DFT results

crystal, space group, system, theory, remark, total magnetic moment per atom [μB/atom]
NiAsO4, I4_1md, -, TPSS, -, 0.2
MnCo4Ni4, I4/mmm, -, PBEsol, -, 1.3
(110) CoCr2Se4 surface, C2/m, slab thickness = 10.2 Å, r2SCAN+rVV10, -, 1.0
Sc6IrO12, R-3, -, r²SCAN, -, 0.2
Ti2Pt3Zn, C2/m, -, HSE12, -, 0.1
MnCdAl4O8, F-43m, -, r²SCAN, -, 0.4
NbVSb4, Cm, "(010) surface, 3.6 Å film", PBEsol, -, 0.2
(110) inverse Heusler Mn2CoSb surface, -, slab thickness = 8.3 Å, HSE06, -, 2.4
(11-20) IrCo2 surface, P-6m2, slab thickness = 6.5 Å, PBEsol, not the ground state, 1.3
MnS2, P-3m1, "free-standing 2D crystal, 3-layer", LDA (VWN), -, 1.0
FeCoNi, -, "(001) film, about 11 Å thick (on the ordered crystal's own axes), with Mn for the outermost Fe", HSE06, -, 2.0
(101) Tl2MnCl2Br4 surface, I4/mmm, slab thickness = 11.4 Å, HISS, -, 0.3
(010) YbNiC2 surface, Amm2, slab thickness = 4.5 Å, mBEEF, 4f moments left out, 0.0
La2YIrO7, Ama2, -, PBEsol, -, 0.2
B19 TiAu, Pmma, "(100) surface, 4.6 Å film", PBEsol, -, 0.6
VSnS4, P2/c, -, LDA, -, 0.1
LaTaGe, -, "(100)-oriented film, slab thickness of about 8 Å, indexed in the ordered cell, La atoms nearest the surface replaced with Ce", PBEsol, -, 0.2
(110) LaTa2Fe3 surface, P4/mmm, slab thickness = 4.3 Å, HSE06, -, 0.6
(0001) Ni3Fe surface, P6_3/mmc, slab thickness = 6.0 Å, r²SCAN, -, 1.3
(10-11) Fe2Ir3 surface, R-3m, slab thickness = 9.2 Å, r²SCAN, -, 1.4
NiAgSe3, -, "(010)-oriented film, slab thickness of about 12 Å, indexed in the ordered cell, Se atoms nearest the surface replaced with S", r²SCAN, -, 0.1
HfV2MoO6, R3, -, SCAN+rVV10, -, 0.3
Fe5Ag2Pt2Ni, Pmm2, -, GAM, -, 1.7
(110) Cs2TlRuF6 surface, Fm-3m, slab thickness = 13.0 Å, r²SCAN, -, 0.1